When Al<sub>3</sub>Cu<sub>2</sub>Ru [P-3m1] is calculated with DFT (r2SCAN), the formation energy from the elements is -0.44 eV atom⁻¹.

When BeHgPbSe<sub>3</sub> [Cm] is calculated with DFT (r2SCAN), the formation energy from the elements is -0.47 eV atom⁻¹.